Computed values

- NaYAt$_{4}$ (P2/m, #10): r²SCAN+rVV10 shifted to the HSE06 gap principal refractive index at 589 nm (axis inclined 42° to c) 2.25, b-axis refractive index at 589 nm 2.30, principal refractive index at 589 nm (42° from a) 2.33
- K4Y3ScO8 (R-3m): r²SCAN shifted to the HSE06 gap n$_{⊥c}$ (λ = 589 nm) 1.86, refractive index at 589 nm for light polarized along c 1.79
- C2H8B2F6LiNO (Cmcm): r²SCAN+rVV10 shifted to the HSE06 gap refractive index along the a axis at 589 nm 1.41, b-axis refractive index at 589 nm 1.42, refractive index at 589 nm for light polarized along c 1.42
- CaTaBO$_{5}$ (C2/c, #15): r²SCAN shifted to the HSE06 gap principal refractive index at 589 nm (16° from a) 1.98, b-axis refractive index at 589 nm 2.01, principal refractive index at 589 nm (axis inclined 41° to c) 2.02
- K$_{2}$CaThO$_{4}$ (P2/m, #10): r²SCAN shifted to the HSE06 gap principal refractive index at 589 nm (axis inclined 35° to c) 1.77, b-axis refractive index at 589 nm 1.83, principal refractive index at 589 nm (17° from a) 1.85
- KCo$_{4}$(PO$_{4}$)$_{3}$ (Pnnm, #58): r²SCAN+U shifted to the HSE06 gap refractive index along the a axis at 589 nm 1.71, b-axis refractive index at 589 nm 1.69, refractive index at 589 nm for light polarized along c 1.71
- Ca$_{3}$AlP$_{3}$ (Pnma, #62): r²SCAN shifted to the HSE06 gap refractive index along the a axis at 589 nm 3.11, b-axis refractive index at 589 nm 3.17, refractive index at 589 nm for light polarized along c 3.17
- BaSm$_{2}$PdO$_{5}$ (P4/mbm, #127): r²SCAN shifted to the HSE06 gap n$_{⊥c}$ (λ = 589 nm) 2.19, refractive index at 589 nm for light polarized along c 2.27
- Tl$_{2}$VF$_{6}$ (C2/m, #12): r²SCAN+U shifted to the HSE06 gap principal refractive index at 589 nm (axis inclined 14° to c) 1.79, b-axis refractive index at 589 nm 1.81, principal refractive index at 589 nm (14° from a) 1.84
- ZnTiAs$_{2}$O$_{6}$ (Pm, #6): r²SCAN shifted to the HSE06 gap principal refractive index at 589 nm (axis inclined 39° to c) 1.97, principal refractive index at 589 nm (43° from a) 2.14, b-axis refractive index at 589 nm 2.17
- C$_{14}$H$_{30}$O$_{22}$S$_{2}$Zn (P$\bar{1}$, #2): r²SCAN+rVV10 shifted to the HSE06 gap refractive index n at 12° from [010] (λ = 589 nm) 1.51, principal refractive index at 589 nm (22° from a) 1.74, principal refractive index at 589 nm (axis inclined 19° to c) 1.80
- CaCu$_{2}$F$_{12}$ (P$\bar{4}$m2, #115): r²SCAN+rVV10 shifted to the HSE06 gap n$_{⊥c}$ (λ = 589 nm) 2.62, refractive index at 589 nm for light polarized along c 2.45